formula & symmetry & case & method & remark & result & lab value \\
\hline
AuNi2Sn & Fm-3m & - & DFT (PBEsol) & - & volume 14.2 Å³ per atom & - \\
Pb4SnSe5 & I4/mmm & (100) surface, 6.4 Å film & DFT (PBEsol) & - & surface energy 0.56 J/m² & - \\
inverse perovskite potassium auride oxide & - & N substitutional on O (N_O), 1 in 7 & DFT (PBEsol) & - & calculated gap between filled and empty levels 0.049 eV & - \\
Al3Cu2 & - & thin (010)-oriented layer, about 9 Å thick ({331} on the underlying cubic axes), with Sn for the outermost Al & RPBE & - & work function 4.04 eV & - \\
cadmium(II) chloride & R-3m & - & PET-MAD-S 1.6+D3(BJ) (machine-learned potential) & - & formation energy -1.42 eV per atom & formation enthalpy = -93 kcal/mol (291 K) \\
ScSbSe2Te & R3m & sheet, 1 layer & PBE+D3(BJ) & - & cleavage energy 0.56 J/m² & - \\
GaAl2P3 & P3m1 & (11-20) surface, 3.9 Å film & WC & doubtful: it includes the strain energy of another functional's geometry & surface energy 0.77 J/m² & - \\
GeO4Ti & Cmmm & neutral O vacancy (V_O) (next to 1 Ge and 2 Ti), 24-atom cell & DFT (PBEsol) & - & mean outward shift of the defect site's first shell of neighbours -0.150 Å; largest shift of a host atom 0.694 Å & - \\
Co3IrRu & Cm & - & PET-OMat-S (machine-learned potential) & - & bulk modulus 152 GPa & - \\
BrCl3Li4 & R-3m & - & r2SCAN meta-GGA & - & calculated widest gap near the Fermi level 5.968 eV; calculated gap between filled and empty levels 5.968 eV & - \\
BiSbSeTe2 & R3m & sheet, 2 layers & r2SCAN+D4 & doubtful & ionization energy 4.92 eV & - \\
AlAs6GaIn4 (010) surface & Cm & 18.9 Å film & r2SCAN meta-GGA & - & electron affinity 4.17 eV & - \\
Ge5MgMn6Sn & P-6m2 & - & r2SCAN meta-GGA & - & magnetic moment 1.14 μB per atom & - \\
O4TiV (100) surface & Cmmm & 6.5 Å film & DFT (PBE) & - & largest spin moment on one atom 0.960 μB & - \\
AlCInTe (11-20) surface & R3m & 3.6 Å film & PBE+D4 & - & ionization energy 5.00 eV & - \\
NbS3TeW & P3m1 & neutral Te vacancy (V_Te), under +0.8% of biaxial strain in the (0001) plane (on the ordered crystal's own axes), 24-atom cell, from the pure elements & DFT-LDA & doubtful: it includes the strain energy of another functional's geometry & formation energy 2.40 eV & - \\
AsIn5Sb4 & R3m & - & DFT (PBE) & - & density of states within about 0.4 eV of the Fermi level 0.064 states/eV per atom & - \\
bismuth antimonide (11-20) surface & R3m & 6.7 Å film & DFT (PBEsol) & - & ionization energy 4.55 eV & - \\
disodium sulfide (110) surface & Fm-3m & 15.8 Å film & DFT (PBEsol) & - & calculated band gap 2.36 eV & - \\
AlAsGa2P2 (11-20) surface & P3m1 & 4.0 Å film & SevenNet-0 (machine-learned potential) & - & surface energy 0.55 J/m² & - \\
cuprite-type argentous oxide & - & neutral interstitial H atom (H_i), 24-atom cell, O-rich & RPBE & doubtful: it includes the strain energy of another functional's geometry & formation energy -0.02 eV & - \\
Mg7S8Zn & Cmmm & Ag substitutional on Mg (Ag_Mg) (site 1 of 4), 1 in 21 & r2SCAN meta-GGA & - & substitution energy 4.10 eV & - \\
Cu3Pt & Pm-3m & (111) surface, 6.4 Å film & DFT (PBE) & doubtful: the k-mesh, or the interpolation on it, may be too coarse & work function 5.08 eV & - \\
Co2MoTa (110) surface & Pmmm & 4.3 Å film & DFT (PBEsol) & - & mean distance to the nearest neighbour 2.484 Å; distance between the film's outermost nuclei 2.488 Å; shortest distance between two atoms 2.471 Å & - \\
MoSi8W3 & Cmmm & - & DFT (PBE) & - & volume 13.7 Å³ per atom & - \\
lanthanum dititanate pyrochlore & - & Ce substitutional on La (Ce_La), 1 in 8 & DFT (PBE) & - & net spin moment of the cell 0.978 μB; largest spin moment on one atom 0.768 μB & - \\
Cl2FeP2Ti2 & P1 & Se substitutional on P (Se_P) (4-fold site), 1 in 8 & DFT (PBEsol) & - & density of states within about 0.4 eV of the Fermi level 0.699 states/eV per atom; spin polarisation near the Fermi level -11.49 %; net spin moment of the cell 5.509 μB; largest spin moment on one atom 1.539 μB & - \\
AlBSb2 & R3m & Si substitutional on B (Si_B), 1 in 7 & DFT-LDA & - & substitution energy -0.50 eV & - \\
Pb4CdSe5 & I4/mmm & Al substituting for Pb (site 1 of 2), 12.5% Al & DFT (PBEsol) & - & lattice constant a 4.214 Å; lattice constant c 29.70 Å; mean distance from the doped site to its 6 nearest neighbours 2.853 Å; change in volume per atom -3.568 % & - \\
Al2AsSb & P-4m2 & P substitutional on Sb (P_Sb), 1 in 8 & PET-OMat-S (machine-learned potential) & - & substitution energy -0.95 eV & - \\
FeCo2 & P-3m1 & (0001) surface, 12.1 Å film & DFT (PBE) & doubtful: it includes the strain energy of another functional's geometry & surface energy 2.22 J/m² & - \\
rhombohedral indium zinc sulfide & - & - & PBE+D3(BJ) & - & lattice constant a 3.883 Å; lattice constant c 36.50 Å & a = 3.85, c = 37.02 Å ((III)a layered polytype, 300 K) \\